r2SCAN+rVV10 predicts that the reaction Sn-O + HF → Sn-F + H-O of one molecule with one Sn-O bond in amorphous phase of ZnSnO₃ (after reaction, 1.96 Å bond chosen as representative, attacked SnO_5 site, leaving O bound to 1 Sn and 2 Zn at 110° and 112° to the reacting bond) (remark: a learned potential made the glass; other bonds change too; the molecule falls apart with no barrier; the attacked bond doesn't fully break) has a Bader charge on the attacked Sn atom of 2.59 e, an AIM charge on the departing oxygen atom of -1.28 e, a Bader effective charge of the F atom originating from the molecule of -0.77 e and a net atomic charge of the transferred H from Bader analysis of 0.62 e.